First-principles data

With rMS-RPBEl, we obtain for Tl2VSCl5 (space group I4mm, no. 107) (lattice fixed to that of Tl2TaSCl5) a calculated band gap of 1.26 eV. Calculations on Ru6Rh4CuNi (space group P3m1, no. 156) with HISS yield a calculated band gap of 0.00 eV. With LDA, we obtain for MgCdY6In4 (space group P4/mmm) a calculated band gap of 0.00 eV. With SOGGA11-X, we obtain for C12H10P2Te2 (space group P1) a calculated band gap of 3.04 eV. With SCAN+rVV10, we obtain for Zn3SiS2F6 (space group P-3m1, no. 164) a calculated band gap of 3.75 eV. With HSEsol, we obtain for MgSnAs2 (space group Cm) a calculated band gap of 0.00 eV. With HSE, we obtain for PbGe2Cl6 (space group C2/m, no. 12) (under uniaxial strain of -3% in the [100] direction) a calculated band gap of 3.74 eV. With SCAN+rVV10, we obtain for ordered Hg0.75Zn0.25Te (space group Amm2, no. 38) a calculated band gap of 0.00 eV. Calculations on In2GaBNP3 (space group P1, no. 1) with GW (G0W0 from r2SCAN) yield a calculated band gap of 0.70 eV. Calculations on Na2AlGaSSe3 (space group P1) (on the lattice of Cu2AlGaSSe3) with HSE yield a calculated band gap of 3.51 eV. With M06, we obtain for InGa3Te2Se2 (space group Cm, no. 8) (under uniaxial strain of -3% in the [010] direction) a calculated band gap of 1.60 eV. Calculations on Ti5SSe9 (space group P3m1) (on the lattice of Hf5SSe9) with HSE06+D3(BJ) yield a calculated band gap of 0.70 eV. With GGA-PBEsol, we obtain for Al2Ir (space group I41/amd, no. 141) a calculated band gap of 0.00 eV. With GFN1-xTB (tight binding), we obtain for pyrite-type SiN2 (+2.4% equibiaxial strain in (001)) a calculated band gap of 6.80 eV. With WC, we obtain for ordered MgS0.25Te0.75 (space group P3m1, no. 156) a calculated band gap of 1.82 eV. With GGA-PBEsol, we obtain for ScInB2O6 (space group R-3, no. 148) a calculated band gap of 4.10 eV. Calculations on Ba3CaTe2Se2 (space group Cmmm, no. 65) with HSE yield a calculated band gap of 2.43 eV. With GGA-PBEsol, we obtain for Ni3Ag3Sn2 (space group P4mm, no. 99) (-3.6% equibiaxial strain in (001)) a calculated band gap of 0.00 eV. Experimentally, unstrained CrSi2 (C40, P6222) has a band gap of 0.35 eV (thermal gap, resistivity and Hall effect). Calculations on hexagonal CrSi2 (+1.5% equibiaxial strain in (0001)) with HSE yield a calculated band gap of 1.38 eV. With r²SCAN, we obtain for Bi2Sb2STe5 (space group P2/m, no. 10) (+1.5% equibiaxial strain in (001), other strain components zero) a calculated band gap of 0.31 eV. When unstrained Cu5Sn (phase not stated) is measured, the band gap is 0 eV (metallic, no gap). With GGA-PBEsol, we obtain for Cu5Sn (space group R32, no. 155) (applied [1-100]–[0001] shear of +0.75%) a calculated band gap of 0.00 eV. With r²SCAN, we obtain for MnZn3Pt12 (space group Im-3m, no. 229) a calculated band gap of 0.00 eV. With PBEsol+SOC, we obtain for ZrTa2SiC4 (space group P3m1, no. 156) a calculated band gap of 0.00 eV. Calculations on PtCuZn4 (space group C2/m, no. 12) with LDA (VWN) yield a calculated band gap of 0.00 eV.